{"compound": "WGa4", "space_group": "Immm", "method": "PET-OMat-S (machine-learned potential)", "E_form [eV/atom]": 0.25}
{"compound": "monoclinic As2SeTe2", "space_group": "C2/m, no. 12", "method": "r²SCAN+D3(BJ)", "remark": "doubtful: it includes the strain energy of another functional's geometry", "E_form [eV/atom]": 0.03}